Calculated properties

Calculations on a Se dopant on a N site (SeN) (next to 1 In, 3 Sc and 2 Y) in YSc2InN4 (yttrium scandium indium nitride) [No. 119] (1 of 16 replaced) with DFT (r2SCAN) yield a substitution energy of 3.04 eV.
With DFT (PBEsol), we obtain for a Br dopant on a S site (BrS) (next to 5 Pb and 1 Sn) in Pb5SnS3Se3 [No. 1] (1 of 6 replaced) (remark: doubtful) a substitution energy of 0.04 eV.
Calculations on a Pt dopant on a Co site (PtCo) in NbCo2 intermetallic [No. 227] (1 of 16 replaced) with DFT (PBEsol) yield a substitution energy of -0.29 eV.
With DFT (PBEsol), we obtain for Al substituting for Si in NbSiC2 [P63mc] (1 in 8) a substitution energy of -0.05 eV.
Calculations on a Cd dopant on an Al site (CdAl) (next to 8 Al and 4 Cu) in Cu2Al3 intermetallic [No. 139] (1 of 15 replaced) with PET-MAD-S 1.6 (machine-learned potential) yield a substitution energy of 0.65 eV.
With PET-OMat-S (machine-learned potential), we obtain for an Au dopant on an Ag site (AuAg) (9-fold site) in MgYAg intermetallic [No. 157] (1 of 9 replaced) (remark: doubtful: it relaxed to a cell whose proportions differ from the given one's by over 8%) a substitution energy of -1.28 eV.
Calculations on an As dopant on a Si site (AsSi) (site 2 of 2) in Ge5Si [No. 156] (1 of 6 replaced) with DFT (r2SCAN) yield a substitution energy of 0.49 eV.
With DFT (PBE), we obtain for a C dopant on a N site (CN) (site 2 of 2) in β-Sn3N4 [No. 176] (1 of 16 replaced) a substitution energy of 2.39 eV.
Calculations on a Bi dopant on a Si site (BiSi) (site 1 of 2) in GeSi5N8 [No. 82] (1 of 10 replaced) with DFT (PBEsol) (remark: doubtful) yield a substitution energy of 6.10 eV.
With PET-MAD-S 1.6 (machine-learned potential), we obtain for Zr substituting for La in LaAl6 [P4/nbm] (1 in 4) a substitution energy of 1.00 eV.
Calculations on a Ga dopant on a Cd site (GaCd) in CdCl2 (cadmium chloride) [No. 12] (1 of 12 replaced) with rev-vdW-DF2 yield a substitution energy of 1.17 eV.
With MACE-MPA-0 (machine-learned potential), we obtain for a Ti dopant on an In site (TiIn) in InSi2TaO8 [No. 119] (1 of 4 replaced) a substitution energy of -3.90 eV.